Computed values

Ta5NbO9Se3 (space group P31m) was studied in PBE+D3(BJ) (remark: doubtful: the cell and its end members may not have kept one structure), where its enthalpy of mixing ΔH_mix from the P3m1 end members Ta₂O₃Se and Nb₂O₃Se equals 2.439 meV/atom.